DFT results

At the PET-OMat-S (machine-learned potential) level, TaZn2 [Cmmm] shows a lowest optical phonon frequency at Γ (imaginary shown as negative) of 105.7 cm^-1.
At the DFT (r2SCAN) level, Cd4Se3Te [Cm] shows a lattice constant a of 14.64 angstrom, a unit-cell parameter b of 4.419 angstrom, a unit-cell parameter c of 7.639 angstrom, a mass density of 5.558 g cm⁻³, a mean NN distance of 2.676 angstrom and a cell angle beta (conventional cell) of 100.1 deg.
At the DFT-LDA level, Al2GaN3 [P3m1] (P3m1 order with 33% unlike pairs) shows a volume per atom of 10.5 Å³/atom.
At the PET-OMAD-S (machine-learned potential) level, C15 TaV2 [Fd-3m] (+1.2% biaxial strain in the (001) plane) (remark: without LO-TO splitting) shows an ω_max(Γ) of 378 cm^-1.
At the DFT-LDA level, NiAs-type MoN [P63/mmc] (remark: doubtful) shows a mean carrier speed at the Fermi energy of 3.652 10⁵ m/s.
According to HSE06@PBE, Ge3Si3N8 [Pm] (-1.6% biaxial strain in the (001) plane) has a calculated Eg (direct) of 5.069 eV.
According to DFT (PBEsol), GeSi3C4 [R3m] has a lattice constant a of 2.935 angstrom, a unit-cell parameter c of 35.09 angstrom, a mass density of 3.899 g cm⁻³ and a mean NN distance of 1.833 angstrom.
According to PET-MAD-S 1.6 (machine-learned potential), TiZr2N3 [C2/m] (-0.8% uniaxial strain along [010]) has a volume per atom of 11.3 Å³/atom.
At the SevenNet-l3i5 (machine-learned potential) level, NiCu [Cmmm] shows a volume per atom of 11.3 Å³/atom.
At the PET-OMat-S (machine-learned potential) level, CuCo [Pm-3m] shows a C11 of 148.0 GPa, a C12 of 173.9 GPa and a C44 of 138.0 GPa.
According to rSCAN, AlGa3P4 [Amm2] (at 6 GPa) has a calculated Eg of 1.81 eV.
At the DFT (PBEsol) level, Al5Cu [Pmmn] (at 1.5 GPa) shows a lattice constant a of 2.839 angstrom, a unit-cell parameter b of 13.81 angstrom, a unit-cell parameter c of 4.625 angstrom, a mass density of 3.634 g cm⁻³ and a mean NN distance of 2.666 angstrom.